Simulation summary

formula, space group, system, theory, remark, lattice thermal conductivity in its best direction at 300 K by the Boltzmann equation in r2SCAN+U [W/(m K)], mean lattice thermal conductivity with one isotope of each element at 300 K by the Boltzmann equation in r2SCAN+U [W/(m K)], lattice thermal conductivity along a at 300 K by the Boltzmann equation in r2SCAN+U [W/(m K)], lattice thermal conductivity along b at 300 K by the Boltzmann equation in r2SCAN+U [W/(m K)], lattice thermal conductivity along c at 300 K by the Boltzmann equation in r2SCAN+U [W/(m K)]
nickel dichromate (NiCr2O7), No. 14, temperature: 300, r2SCAN+U, without scattering by spins, 3.83, 3.06, 3.68, 2.41, 3.26
CuO4Pd3, No. 58, temperature: 300, r2SCAN+U, without scattering by spins, 56.73, 59.15, 53.38, 53.45, 56.73